We ran r2SCAN meta-GGA on CoFeNi6Pt6 (Cm, No. 8) and found that its formation energy per atom is -0.06 eV atom⁻¹.
We ran rVV10 on C20H10N4O2 (P-1, No. 2) and found that its formation energy per atom is -0.12 eV atom⁻¹.
When Co2GaSc (Cmcm, No. 63) is calculated with HSE06 hybrid DFT (remark: doubtful: it includes the strain energy of another functional's geometry), the formation energy per atom is -0.33 eV atom⁻¹.
When Ga2Y3Zn (I4/mmm, No. 139) (I4/mmm-type order, 56% pairs of dissimilar atoms) is calculated with DFT (PBEsol), the formation energy per atom is -0.57 eV atom⁻¹.
When N4UW (P4/mmm, No. 123) is calculated with SG4, the formation energy per atom is -0.49 eV atom⁻¹.
When Ag2BaF8Ir (P2/m, No. 10) is calculated with SevenNet-0 (machine-learned potential), the formation energy per atom is -1.90 eV atom⁻¹.
When GaIn6P2Sb5 (R3m, No. 160) is calculated with PET-MAD-S 1.6 (machine-learned potential), the formation energy per atom is -0.21 eV atom⁻¹.
We ran optB88-vdW on CaAgBr4 (I4/mcm) and found that its formation energy per atom is -1.50 eV atom⁻¹.
When ordered MgSe0.25S0.25Te0.5 (P1, No. 1) is calculated with DFT-LDA (remark: doubtful: it includes the strain energy of another functional's geometry), the formation energy per atom is -1.08 eV atom⁻¹.
We ran MACE-MPA-0 (machine-learned potential) on MnMoVW (P42/mmc, No. 131) and found that its formation energy per atom is -0.07 eV atom⁻¹.
We ran r2SCAN meta-GGA on ordered Sn0.5Ge0.5Sc2Se4 (R3m, No. 160) and found that its formation energy per atom is -1.40 eV atom⁻¹.
When Al4Nb2Sc (I4/mmm, No. 139) is calculated with PET-OMat-S (machine-learned potential), the formation energy per atom is -0.38 eV atom⁻¹.
In experiments on AlLiO2 (γ, P41212), the formation enthalpy is -1188.7 kJ/mol (298.15 K, solution calorimetry). We ran r2SCAN meta-GGA on AlLiO2 (Aem2, No. 39) and found that its formation energy per atom is -2.91 eV atom⁻¹.
We ran MACE-MPA-0 (machine-learned potential) on CTa6 (P-31m, No. 162) and found that its formation energy per atom is -0.08 eV atom⁻¹.
We ran TM on Ca2O3Y (P-3m1, No. 164) and found that its formation energy per atom is -3.02 eV atom⁻¹.
When Na2ZnTiTe4 (I-4) is calculated with MS2 (remark: doubtful: it includes the strain energy of another functional's geometry), the formation energy per atom is -0.63 eV atom⁻¹.
When HfSe (P63/mmc, No. 194) is calculated with DFT-LDA, the formation energy per atom is -1.24 eV atom⁻¹.
We ran DFT (PBEsol) on C10H34N4Na2O22P4 (P-1) (remark: doubtful: it includes the strain energy of another functional's geometry) and found that its formation energy per atom is -0.98 eV atom⁻¹.
When Cu2MgO3 (Cmmm, No. 65) is calculated with SCAN+rVV10 (remark: doubtful: it includes the strain energy of another functional's geometry), the formation energy per atom is -1.32 eV atom⁻¹.
We ran r2SCAN meta-GGA on Cu2Hg2Mg3P4 (P-3m1, No. 164) and found that its formation energy per atom is -0.23 eV atom⁻¹.
We ran SOGGA on Au4Cd3Hf2 (P-3m1, No. 164) and found that its formation energy per atom is -0.33 eV atom⁻¹.
We ran HSE06 hybrid DFT on Ir6Zn3Al2Ga (Cmmm) and found that its formation energy per atom is -0.68 eV atom⁻¹.
When HfS4W (P-6m2, No. 187) is calculated with rev-vdW-DF2, the formation energy per atom is -1.16 eV atom⁻¹.
When MnFe3In4 (P4/mmm) is calculated with SOGGA11, the formation energy per atom is 0.21 eV atom⁻¹.